Computed values

GGA-PBEsol run on GaInAs2 (space group P1), neutral In-on-Ga antisite (site 1 of 3), 24-atom supercell (remark: doubtful: the k-points may have missed a band edge, or a crossing of bands) finished: theoretical gap between filled and empty levels = 0.039 eV
LDA run on CuAu3 (space group P4/mmm), substitutional Co on the Cu site, 1 out of 8 (remark: doubtful: it includes the strain energy of another functional's geometry) finished: substitution energy = 0.91 eV
LDA run on 1T-TaS2 (space group P-3m1) finished: density of states within about 0.2 eV of the Fermi level = 0.527 states/eV per atom, mean Fermi velocity = 5.070 10⁵ m/s
MACE-MPA-0+D3(BJ) (machine-learned potential) run on NbLi2SbO6 (space group R3), neutral Li self-interstitial, 40-atom cell, μi = μi(pure element) finished: defect formation energy = -1.84 eV
GGA-PBEsol run on ZrHfSe2Te2 (space group P3m1), substitutional La on the Hf site, 1 out of 4 (remark: doubtful: the average over energy may be far from the value at the Fermi level itself, and can even change the other way) finished: density of states within about 0.4 eV of the Fermi level = 0.254 states/eV per atom
r²SCAN run on HgCdSTe(11-20) surface (space group R3m), 4.4 Å slab finished: electron affinity = 3.82 eV
PBE+D3 run on GeSnSi2O8 (space group P3) (remark: doubtful: it includes the strain energy of another functional's geometry) finished: energy of formation = -2.10 eV per atom
WC run on Al8CuRhPtCo (space group Cmmm) (remark: doubtful: it includes the strain energy of another functional's geometry) finished: energy of mixing from CoRh2CuAl8 and CoPt2CuAl8 in the Cmmm structure = 3.059 meV/atom
PET-OMat-S (machine-learned potential) run on NiLaSi2 (space group Cmcm) finished: volume = 18.0 Å³ per atom
GGA-PBE run on Sc2O3 (space group P-3m1), (0001) surface, 11.1 Å film finished: theoretical smallest direct gap = 4.045 eV [observed: bulk Sc2O3 (Ia-3): band gap 5.9 eV (single crystal)]
HSE run on Sn2GeSTe2 (space group P3m1), (11-20) surface, 6.3 Å film finished: theoretical smallest direct gap = 0.832 eV
GGA-PBEsol run on tetragonal chromium monoboride(110) surface, 6.1 Å slab (remark: doubtful) finished: mean distance to the nearest neighbour = 1.900 Å, distance between the film's outermost nuclei = 5.099 Å, shortest distance between two atoms = 1.719 Å